Computed values

crystal & symmetry & functional & result \\
\hline
URhIn₅ & P4/mmm, #123 & DFT (r2SCAN) & average partial charge on uranium by Bader partitioning 1.19 e; average partial charge on rhodium by Bader partitioning -0.98 e; average partial charge on indium by Bader partitioning -0.04 e \\
K₂CaZn₂Se₄ & C2/m, #12 & r2SCAN + spin-orbit coupling & Eg (r2SCAN+SOC) 2.30 eV \\